According to GGA-PBEsol, a (100) thin film of Fe4Ni (around 12 Å thick, {211} surface in the parent cubic setting) has a density of states within about 0.2 eV of the Fermi level of 1.126 states/eV per atom, a spin polarisation near the Fermi level of -41.15 % and a largest spin moment on one atom of 2.736 μB.
According to PET-MAD-S 1.6 (machine-learned potential), InPb4Te5 (I4/mmm, #139) has a volume of 34 Å³ per atom.
At the Tersoff (force field) level, the neutral vacancy (site 1 of 2) in 4H-Ge (P63/mmc, #194) (in-plane strain: -3% biaxial, plane: (0001), cell size: 32 atoms, μ_i = μ_i(pure element)) shows a formation energy of 3.6 eV.
According to GGA-PBE, a (10-10) slab of CoCu (P-3m1, #164) (4.4 Å thin film) has a mean distance to the nearest neighbour of 2.452 Å, a distance between the film's outermost nuclei of 2.707 Å and a shortest distance between two atoms of 2.390 Å.
According to GGA-PBEsol, a Pb atom occupying a Ga lattice site (site 3 of 5) in Ga5AlAs4Sb2 (P1, #1) (1 out of 10) (remark: doubtful) has a substitution energy of 1.5 eV.
According to r2SCAN+rVV10, ordered HfTe0.25Se1.5S0.25 (P3m1, #156) has a calculated band gap of 0.7 eV.
According to DFT-LDA, a (11-20) slab of hexagonal La2O3 (9.8 Å thin film) (remark: doubtful: it includes the strain energy of another functional's geometry) has a surface energy of 1.3 J/m².
At the GGA-PBEsol level, TiVSi4 (P2/c, #13) shows a density of states within about 0.4 eV of the Fermi level of 0.371 states/eV per atom.
According to PBE+D3(BJ), CdZnO2 (R3m) (remark: doubtful: the gap is so narrow that the bands may be crossed or inverted) has a calculated smallest direct gap of 0.063 eV.
At the GGA-PBE level, the (110) surface of cubic SrF2 (Fm-3m) (10.4 Å film) shows a surface energy of 0.5 J/m². As measured, SrF2 (fluorite, Fm-3m) has a surface energy of 0.26 J/m² (controlled cleavage).
According to DFT-LDA, a (010) thin film of TiAl2 (thickness ~12 Å, Si replacing the outermost Al atoms) has a density of states within about 0.2 eV of the Fermi level of 0.549 states/eV per atom.
At the DFT-LDA level, the (001) surface of alpha-MoSi2 (I4/mmm) (11.7 Å film) shows a surface energy of 2.7 J/m².
According to PET-OMat-S (machine-learned potential), a (100) slab of rutile VO2 (4.5 Å thin film) has a surface energy of 1.0 J/m².
According to GGA-PBEsol, the (110) surface of HfZrO4 (I41/a) (5.4 Å film) has a calculated band gap of 2.9 eV.
At the GGA-PBEsol level, a Sb atom occupying a Si lattice site (next to 4 Co and 6 Ni) in CoNi3Si2 (Pmc21, #26) (1 out of 8) shows a density of states within about 0.4 eV of the Fermi level of 0.516 states/eV per atom.
At the RPBE level, Al2CoRu (P4/mmm, #123) shows a volume of 13 Å³ per atom.